Calculated properties

## tetragonal ZnNiLaGe₂ (space group P4/nmm, tetragonal)
r²SCAN results
energy of formation: -0.69 eV per atom

## LaNi4Ga (space group Cmmm)
r²SCAN results
energy of formation: -0.41 eV per atom